First-principles data

AlVO₄ (aluminum orthovanadate) in Cmcm, no. 63 was studied in r²SCAN, where its Al 3p orbital occupancy per atom equals 0.6, its mean energy of the filled aluminum 3p states measured from the valence band edge equals -4.02 eV, its V 3d orbital occupancy per atom equals 2.9, its mean energy of the filled vanadium 3d states measured from the valence band edge equals -3.28 eV, its O 2p orbital occupancy per atom equals 4.9 and its mean energy of the filled oxygen 2p states measured from the valence band edge equals -2.50 eV.